First-principles data

Crystal & Space group & Theory & Remark & Net moment [μB per atom] \\
\hline
HgIn2Se2 & No. 164 & r2SCAN+rVV10 & - & 0.00 \\
NiS & F-43m & r2SCAN & - & 0.00 \\
CaW6O12 & R-3 & r2SCAN & - & 0.00 \\
Th3P4-type Th3As4 & - & r2SCAN+rVV10 & - & 0.00 \\
Be4Al7CrO16 & No. 6 & r2SCAN+U & - & 0.00 \\
Ca2Al2SnSi6O18(OH)2·2H2O & P21/c & r2SCAN & - & 0.00 \\
ZrTa3NbN6 & No. 182 & r2SCAN & - & 0.00 \\
Cr2Co2Rh2Ga7 & R-3m & r2SCAN & - & 0.00 \\
HfTiNb4O8N4 & No. 4 & HSE06 & - & 0.00 \\
Ge2ON2 & Imm2 & HSE06 & - & 0.00 \\
BeAl2TiO6 & No. 62 & r2SCAN & - & 0.00 \\
LiAlSiS4 & No. 62 & r2SCAN & - & 0.00 \\
Ca3Fe2O7 & No. 36 & r2SCAN & the magnetic order is undecided & 0.00 \\
high-temperature hexagonal BaAl2O4 & - & r2SCAN+rVV10 & - & 0.00 \\
PbPt2S3 & No. 92 & r2SCAN & - & 0.00 \\
ordered Mg0.5Zn0.5O & No. 33 & r2SCAN & - & 0.00 \\
CaRe4BeB3 & P2 & r2SCAN & - & 0.00 \\
Na3AlF6 & R3 & r2SCAN & - & 0.00 \\
ReTcO6 & No. 225 & r2SCAN & - & 0.00 \\
GeSe2 & No. 137 & HSEsol & - & 0.00 \\
LiCoSiO4 & No. 74 & r2SCAN+U & - & 0.00 \\
TiO2 & R3 & r2SCANh & - & 0.00 \\
Pd5GaBr2 & No. 139 & r2SCAN & - & 0.00 \\
Rb2TlGaTe4 & No. 121 & r2SCAN & - & 0.00 \\
PtAu3 & No. 166 & r2SCAN & - & 0.00 \\
Ag2HgGeTe2S2 & No. 5 & r2SCAN+rVV10 & - & 0.00 \\
Rb4Cu2HgO4 & No. 14 & r2SCAN+U & - & 0.00 \\
CuMg2O3 & No. 71 & r2SCAN+U & - & 0.00 \\
Lu2CrTh3O12 & No. 65 & r2SCAN & - & 0.00 \\
Tm3As2S3 & No. 139 & r2SCAN+rVV10 & 4f moments left out & 0.00 \\
YHS & P-6m2 & r2SCAN & - & 0.00 \\
IrB & No. 216 & HSE06 & - & 0.00 \\